DFT results

With r²SCAN, we obtain for a (11-20) slab of titanium cobalt nickel silicide (Ti<sub>2</sub>Co<sub>2</sub>NiSi<sub>4</sub>) (space group P-3m1) (7.6 Å thin film) a work function φ of 4.45 eV.
Calculations on a (100) slab of hafnium molybdenum silicide (Hf<sub>2</sub>Mo<sub>3</sub>Si<sub>4</sub>) (space group P2<sub>1</sub>/c) (12.5 Å thin film) with r2SCAN+SOC yield a work function φ of 4.60 eV.
With GGA-PBEsol, we obtain for a (11-20) slab of palladium nickel indium antimonide (PdNi<sub>2</sub>InSb) (space group P3m1) (8.4 Å thin film) a work function φ of 4.68 eV.
Calculations on a (001) slab of intermetallic Cu<sub>2</sub>Al (film thickness ca. 8 Å, {0001} surface in the underlying hexagonal setting) with TM yield a work function φ of 4.76 eV.
With r2SCAN+SOC, we obtain for a (11-20) slab of intermetallic PdAuCuSn<sub>2</sub> (space group P3m1) (8.8 Å thin film) a work function φ of 4.55 eV.
With GGA-PBEsol, we obtain for a (100) slab of iridium nickel oxide (Ir<sub>2</sub>NiO<sub>6</sub>) (space group P4<sub>2</sub>/mnm) (8.9 Å thin film) a work function φ of 6.42 eV.
With WC, we obtain for a (11-20) slab of titanium vanadium molybdenum nitride (TiVMo<sub>2</sub>N<sub>4</sub>) (space group P-6m2) (7.0 Å thin film) a work function φ of 3.67 eV.
With r²SCAN, we obtain for a (10-10) slab of intermetallic Zr<sub>2</sub>VCo<sub>3</sub> (space group P6<sub>3</sub>/mmc) (8.7 Å thin film) a work function φ of 3.59 eV.
With r²SCAN, we obtain for a (100) slab of intermetallic BaAg<sub>2</sub>Bi<sub>2</sub> (space group P4/nmm) (9.9 Å thin film) a work function φ of 3.88 eV.
With HSE12s, we obtain for the (110) surface of Y5GaAl4 (space group P4/mmm) (7.5 Å film) a work function φ of 3.71 eV.
Calculations on a (11-20) slab of aluminum tin sulfide (AlSnS<sub>2</sub>) (space group R-3m) (5.2 Å thin film) with HISS yield a work function φ of 5.37 eV.
With GGA-PBEsol, we obtain for a (10-10) slab of intermetallic MgPdGa (ca. 8 Å thick, in the ordered crystal's own setting, outermost Ga sites occupied by Al) a work function φ of 4.30 eV.
With r²SCAN, we obtain for a (110) slab of intermetallic ScTiCo<sub>2</sub> (space group Fm-3m) (8.5 Å thin film) (remark: doubtful) a work function φ of 4.00 eV.
Calculations on the (11-20) surface of AuCrTe2 (space group R-3m) (5.9 Å film) with r2SCAN+rVV10 yield a work function φ of 5.13 eV.
Calculations on a (100) slab of HfGeTe (space group P4/nmm) (5.8 Å thin film) with r²SCAN yield a work function φ of 4.41 eV.
With HISS, we obtain for a (11-20) slab of V<sub>2</sub>CSn MAX phase (space group P6<sub>3</sub>/mmc) (7.7 Å thin film) a work function φ of 4.00 eV.